{"formula": "BaSn₂As₂", "sg": "P6₃/mmc", "xc": "r2SCAN+rVV10", "net magnetic moment [μB per atom]": 0.00}
{"formula": "LaCr₃As₃", "sg": "P6₃/mmc", "xc": "r2SCAN+rVV10", "remark": "the magnetic order is undecided", "net magnetic moment [μB per atom]": 0.41}